Sn₂CoFe₄ (R3̄m) by DFT-PBEsol => magnetic moment 1.39 μB per atom
Rb₃SeO₄F (I4/mcm), in the K₃SeO₄F lattice by CAM-B3LYP => calculated band gap 9.67 eV
CH₆F₆N₃As (R3̄m), P = 4.5 GPa by HSE06+D3(BJ) => volume 8.3 Å³ per atom
FeRh₅ (P4/mmm) by PET-OMat-S (machine-learned potential) (remark: not the ground state) => shear modulus (Hill average) 130.4 GPa, Young's modulus (Hill average) 244.0 GPa, elastic constant C11 275.4 GPa, elastic constant C12 -56.47 GPa, elastic constant C13 9.73 GPa, elastic constant C33 174.2 GPa